| Compound | Symmetry | Theory | Permittivity at 633 nm (ε1) | Permittivity at 633 nm (ε2) |
|---|---|---|---|---|
| orthorhombic PtRuO4 | #65 | DFT-r2SCAN | 9.3 | 8.5 |
| tetragonal MgZr3Tc2 | #123 | DFT-r2SCAN | 9.1 | 26 |
| LaY2In | Immm | DFT-r2SCAN | -3.4 | 20 |
| hexagonal Sc6NiSi2 | #189 | DFT-r2SCAN | 3.3 | 11 |
| hexagonal PaHBr2 | #194 | r2SCAN+rVV10 | 2.5 | 1.2 |
| SrNi4Ga2 | I4/mcm | DFT-r2SCAN | -4.6 | 15 |
| rhombohedral Sr4Zn2Ga | #166 | DFT-r2SCAN | -7.7 | 9.7 |
| hexagonal NbNi6Cu | #187 | DFT-r2SCAN | -0.91 | 31 |
| monoclinic NiPdGa | #8 | DFT-r2SCAN | -7.4 | 21 |
| trigonal LiMgPd2Al2 | #164 | DFT-r2SCAN | -12 | 8.4 |
| tetragonal CrRh2Pd | #123 | DFT-r2SCAN | -19 | 29 |
| hexagonal Y3PdAu2In3 | #189 | DFT-r2SCAN | 0.67 | 17 |
| orthorhombic Ba2Cu2As3 | #63 | r2SCAN+rVV10 | 9.1 | 9.0 |
| hexagonal Mn3Ir | #194 | DFT-r2SCAN | 3.1 | 24 |
| rhombohedral AgZn8Ga6 | #148 | DFT-r2SCAN | -41 | 29 |
| tetragonal dichromium boride | - | DFT-r2SCAN | -3.4 | 34 |
| tetragonal Cr2MnRu | #99 | DFT-r2SCAN | 15 | 26 |
| MgZr5Al3 | P63/mcm | DFT-r2SCAN | 7.4 | 21 |
| tetragonal Mg2AgGa7 | #115 | DFT-r2SCAN | -11 | 38 |
| monoclinic Pd2ZrSe3 | #11 | r2SCAN+rVV10 | 6.6 | 5.3 |
| orthorhombic Mg2AgIn | #25 | DFT-r2SCAN | -23 | 23 |
| Pt5InSi | P4/mmm | DFT-r2SCAN | -1.7 | 25 |
| rhombohedral SrNiZn2 | #166 | DFT-r2SCAN | -4.0 | 11 |
| rhombohedral Sr3CaMg8 | #160 | DFT-r2SCAN | -13 | 5.7 |